DFT results

According to r²SCAN ΔSCF, B on Mg's site next to N on O's site in MgO (Fm-3m) (charge 0, atom: B with 1 N at 1.41 Å, 2 O at 1.47 Å and 3 Mg at 2.35 to 2.45 Å, part of the defect) (remark: such values missed their lab check, which had only other elements) has a B 1s BE shift referenced to the boron-on-magnesium defect with charge +1 of -1.98 eV, an initial-state B 1s binding-energy shift with respect to the B_Mg defect with charge +1 of -1.63 eV and a final-state contribution to the B 1s core-level shift relative to B on the Mg site in charge state +1 of -0.35 eV.